First-principles data

Task: estimate the r²SCAN result for Li4SBr2 (space group P4122).
Answer: hole eff. mass (ab plane) 14 m₀ and c-axis hole effective mass 1.9 m₀

Q: What does r²SCAN give for SrGeV2O8 (space group C2/m)?
A: The hole eff. mass (b direction) is 1.2 m₀, the hole mass 5° off [10−1] is 3.4 m₀ and the hole mass 4° off [101] is 7.7 m₀.

Q: What does r²SCAN give for zinc(II) sulfide (space group P3m1)?
A: The hole eff. mass (ab plane) is 1.1 m₀ and the c-axis hole effective mass is 2.8 m₀.
When ZnS (phase not stated) is measured, the hole mass is 1.4 m_e (along c). When ZnS (α, P63mc) is measured, the hole mass is 0.5 m_e (in the basal plane).

Q: What does r2SCAN+rVV10 give for Sr2SnS4 (space group Cmmm)?
A: The c-axis hole effective mass is 0.38 m₀, the mh* along a is 1.2 m₀ and the hole eff. mass (b direction) is 2.9 m₀.

Task: estimate the r²SCAN result for Sc2O2Se (space group I4/mmm).
Answer: hole eff. mass (ab plane) 0.37 m₀ and c-axis hole effective mass 6.0 m₀

Task: estimate the r2SCAN+rVV10 result for YInS3 (space group P21/m).
Answer: hole mass 4° off [10−1] 0.89 m₀, hole mass 24° off the bc-plane normal 2.1 m₀ and hole eff. mass (b direction) 2.7 m₀

Q: What does r2SCAN+U give for Mg30MnCrO32 (space group P4/mmm)?
A: The c-axis hole effective mass is 13 m₀.

Q: What does r²SCAN give for SrAcTcN4 (space group P21/m)?
A: The hole eff. mass (b direction) is 3.2 m₀, the effective mass of holes at 3° to the a-axis is 4.7 m₀ and the hole effective mass at 3° from the normal to the ab plane is 9.3 m₀.

Task: estimate the r2SCAN+rVV10 result for Sr4PbTe5 (space group I4/mmm).
Answer: hole eff. mass (ab plane) 0.19 m₀

Task: estimate the r2SCAN+U+rVV10 result for layered double perovskite Cs4Bi2MnCl12.
Answer: hole eff. mass (ab plane) 1.3 m₀ and c-axis hole effective mass 31 m₀

Task: estimate the r²SCAN result for SrEu(CN2)Br2 (space group Cm).
Answer: mh* along a 26 m₀ and hole eff. mass (b direction) 45 m₀

Task: estimate the r2SCAN+rVV10 result for KTl2OsCl8 (space group P2/m).
Answer: hole effective mass at 8° from the c axis 0.61 m₀, hole eff. mass (b direction) 2.3 m₀ and hole mass 8° off the bc-plane normal 2.7 m₀

Q: What does r2SCAN+rVV10 give for WMoS4 (space group P-3m1)?
A: The hole eff. mass (ab plane) is 0.67 m₀ and the c-axis hole effective mass is 3.2 m₀.

Q: What does r2SCAN+rVV10 give for borcarite (Ca4Mg[B4O6(OH)6](CO3)2)?
A: The hole eff. mass (b direction) is 4.3 m₀ and the hole effective mass at 2° from the c axis is 4.9 m₀.

Task: estimate the r2SCAN+U result for K4NiPd3O8 (space group C2/m).
Answer: hole mass 11° off the bc-plane normal 0.94 m₀, hole eff. mass (b direction) 3.6 m₀ and hole effective mass at 11° from the c axis 4.9 m₀

Q: What does r²SCAN give for KSbF4 (space group Pmmn)?
A: The mh* along a is 3.2 m₀, the c-axis hole effective mass is 4.5 m₀ and the hole eff. mass (b direction) is 42 m₀.

Q: What does r2SCAN+rVV10 give for RbKBi2S4 (space group C2)?
A: The effective mass of holes at 20° to the a-axis is 1.3 m₀, the hole eff. mass (b direction) is 1.9 m₀ and the hole effective mass at 20° from the normal to the ab plane is 5.2 m₀.

Task: estimate the r²SCAN result for Rb4HfO4 (space group P-1).
Answer: hole effective mass at 20° from the b axis 5.6 m₀, hole mass 11° off [1−11] 7.7 m₀ and hole mass 18° off [10−1] 29 m₀

Q: What does r2SCAN+rVV10 give for Cs2TcOBr5 (space group I4mm)?
A: The hole eff. mass (ab plane) is 1.9 m₀.

Task: estimate the r²SCAN result for SrPt3O6 (space group Cmmm).
Answer: c-axis hole effective mass 0.33 m₀, hole eff. mass (b direction) 12 m₀ and mh* along a 24 m₀

Task: estimate the r2SCAN+U result for Ra2HoCu2CoO7 (space group Pmmm).
Answer: hole eff. mass (b direction) 0.38 m₀ and mh* along a 0.39 m₀

Q: What does r²SCAN give for Cs2Cd2O3 (space group P21/c)?
A: The hole effective mass at 11° from the normal to the ab plane is 1.4 m₀, the hole eff. mass (b direction) is 3.1 m₀ and the effective mass of holes at 11° to the a-axis is 5.3 m₀.

Q: What does r2SCAN+rVV10 give for VS2 (space group R3m)?
A: The hole eff. mass (ab plane) is 1.5 m₀ and the c-axis hole effective mass is 0.77 m₀.

Task: estimate the r²SCAN result for SrTcF6 (space group R-3).
Answer: hole eff. mass (ab plane) 14 m₀ and c-axis hole effective mass 20 m₀

Task: estimate the r²SCAN result for IrPSe (space group Pca21).
Answer: mh* along a 0.52 m₀, c-axis hole effective mass 0.96 m₀ and hole eff. mass (b direction) 1.1 m₀

Task: estimate the r²SCAN result for calcium selenate (space group P6422).
Answer: hole eff. mass (ab plane) 5.6 m₀ and c-axis hole effective mass 4.5 m₀

Task: estimate the r2SCAN+rVV10 result for In2HfF6 (space group C2/m).
Answer: hole effective mass at 5° from the c axis 0.73 m₀, hole mass 5° off the bc-plane normal 1.1 m₀ and hole eff. mass (b direction) 1.9 m₀

Task: estimate the r²SCAN result for RbBe2B2O4(BO3) (space group Pmn21).
Answer: mh* along a 7.1 m₀ and c-axis hole effective mass 40 m₀

Q: What does r2SCAN+U+rVV10 give for NaFeBr3 (space group Ama2)?
A: The c-axis hole effective mass is 14 m₀, the mh* along a is 19 m₀ and the hole eff. mass (b direction) is 48 m₀.

Q: What does r²SCAN give for CsZnPdF6 (space group Imma)?
A: The hole eff. mass (b direction) is 0.94 m₀, the c-axis hole effective mass is 11 m₀ and the mh* along a is 23 m₀.

Q: What does r2SCAN+rVV10 give for CsNaAgBr3 (space group P21/m)?
A: The hole eff. mass (b direction) is 2.2 m₀, the hole mass 3° off [101] is 3.8 m₀ and the hole mass 2° off [10−1] is 33 m₀.

Task: estimate the r2SCAN+rVV10 result for Y7PtBr12 (space group R-3).
Answer: hole eff. mass (ab plane) 2.5 m₀ and c-axis hole effective mass 1.2 m₀